formula	symmetry	case	functional	remark	ΔE_sub [eV]
TaNi6In	P4/mmm	Ag substituting for Ni (next to 2 In, 8 Ni and 2 Ta), 1 in 24	DFT-HSE06	-	1.38
Nb3WV2C6	Pm, No. 6	Mo_Nb defect (site 3 of 3), 1 out of 6	rMS-RPBEl	doubtful: it includes the strain energy of another functional's geometry	1.49
YTaN2	Pnma	Ti substituting for Y, 1 in 8	DFT-r2SCAN	-	1.73
Au3Sn2Sb2	C2/m, No. 12	Ag_Au defect (7-fold site), 1 out of 12	DFT-r2SCAN	-	0.48